the study of a defect (r²SCAN, against HSE06's band edges) run on In₄SnSe₄ (Pa-3, No. 205), Cu at an interstitial site (Cuᵢ) finished: defect's formation energy in mid-gap, under the growth that favours it = 0.78 eV, interstitial's formation energy in mid-gap, from its element = 0.78 eV
r2SCAN run on BaAg4As2 (R-3m) finished: volume = 22 Å³/atom
r2SCAN run on Ti₄P₃ (I-43d, No. 220) finished: net moment = 0.0 μB/atom
r²SCAN+rVV10 run on Cu₂ZnSiS₄ (Pmn2₁, No. 31) finished: shear modulus = 38 GPa, Young's modulus = 100 GPa
r2SCAN run on PbTi₂O₅ (Pmmn, No. 59) finished: shear modulus = 37 GPa, Young's modulus = 90 GPa
r2SCAN run on Ni₅GeSe₂ (I4/mmm, No. 139) finished: volume = 15 Å³/atom
PBE0 run on olivine-type NaGdGeO₄ finished: volume = 14 Å³/atom
r2SCAN run on Hg₂NiTeO₆ (R-3, No. 148) finished: volume = 12 Å³/atom
HSE06 run on ZnScGaO₄ (R3m, No. 160) finished: calculated least direct gap = 4.21 eV, calculated band gap with spin-orbit coupling = 4.20 eV, density = 5.13 g/cm³, energy above competing phases = 34 meV/atom
r²SCAN+U run on GaTiF₆ (P-1, No. 2) (remark: the magnetic order is undecided) finished: net moment = 0.1 μB/atom
r2SCAN run on Mn₄FeGa (Cmmm, No. 65) finished: volume = 14 Å³/atom
DD-RSH-CAM with spin-orbit coupling run on xenotime YPO4 (I41/amd) finished: calculated band gap = 10.0 eV; vs experiment: band gap = 8.1 eV
r2SCAN run on LaPd₂Ga (Pna2₁, No. 33) finished: energy of formation = -0.9 eV/atom
r2SCAN run on NaSmO₂ (I4₁/amd, No. 141) finished: density = 5.82 g/cm³, energy above competing phases = -108 meV/atom
r2SCAN run on Sc5O2 (C2/c), (510) surface finished: surface energy = 1.2 J/m2
r2SCAN run on Ag₂GeTeS₂ (Imm2, No. 44) finished: calculated band gap = 0.4 eV
r2SCAN run on Sm3Cu2Ga3 (Cmcm) (remark: 4f moments left out) finished: net moment = 0.0 μB/atom
r2SCAN run on BiGaO₄ (P2/c, No. 13) finished: volume = 11 Å³/atom
r2SCAN run on Co₃Al₃Si₄ (Im-3m, No. 229), (3 2 1)-oriented surface, without spin polarization finished: surface energy = 1.8 J/m2
the study of adsorption in HSE06 (starting from r²SCAN's structures) run on AgCuZnSnTe₄ (I-4, No. 82), (1 0 0)-oriented surface finished: adsorption energy of CO by HSE06 = -0.31 eV
an optimally tuned hybrid (PBE-based) run on Ca₃Al₂O₆ (I4/mmm, No. 139) finished: calculated excess of the least direct gap over the band gap, by the optimally tuned hybrid = 0.20 eV, tuned share of exact exchange at short range = 31.3 %, spread of the Wannier function that it's tuned on = 1.06 Å²
r2SCAN run on Hf₂S₃ (C2/m, No. 12) finished: volume = 20 Å³/atom
r2SCAN run on Fe₅Ni (Cmmm, No. 65), (0 1 0)-oriented surface finished: adsorption energy of F by r2SCAN = -1.36 eV
r2SCAN run on ScSn₃ (Cmcm, No. 63) finished: bulk modulus = 65 GPa
the study of a defect (r²SCAN, against HSE06's band edges, with one trapped carrier's self-interaction removed) run on Pb4Zr3TiO12 (I4mm), interstitial Sn finished: defect's formation energy in mid-gap, under the growth that favours it = 1.33 eV, interstitial's formation energy in mid-gap, from its element = 0.54 eV
py-sc-fermi, on r²SCAN's energies and band edges run on NaCl-type SrO, put: donor, on: cation, density: saturated, kelvin: 300, level: r2scan finished: log10 of the free electrons per cm³ at 300 K = 20.2, log10 of the dissolved donor atoms per cm³ = 20.2, Fermi level at 300 K, below the conduction-band bottom = -0.09 eV
r²SCANh run on Mg₁₅SnTa₈N₂₄ (P1, No. 1) finished: energy of formation = -1.2 eV/atom
HSE06 run on GdAuTe₂ (P3m1, No. 156) finished: calculated least direct gap = 0.98 eV
a learned potential (on structures that it relaxed and DFT didn't) run on LaGa₂ (P6/mmm, No. 191), ion: Ga, by: vacancy, directions: 1 finished: migration barrier for Ga by vacancies along the easiest path, by a learned potential = 0.50 eV
r²SCAN+rVV10 run on CO₂ (R-3c, No. 167), (11-20)-oriented surface finished: surface energy = 0.1 J/m2
r²SCAN, against HSE06's band edges run on Ba₄HfO₆ (R-3c, No. 167), Sb-on-Hf substitution (Sb_Hf) finished: defect's donor level, below the conduction-band bottom = 1.11 eV, defect's acceptor level, above the valence-band top = 3.40 eV, defect's deepest level, from the nearer band edge = 1.11 eV
HSE06+D3 run on Cd₃ZnTe₄ (I-42m, No. 121) finished: volume = 32 Å³/atom